DFT results

BaPbO2 [C2/c]
functional: r2SCANh
remark: the crystal is unstable
energy change ΔE_rxn on separating out solid PbO: 0.12 eV per formula unit of PbO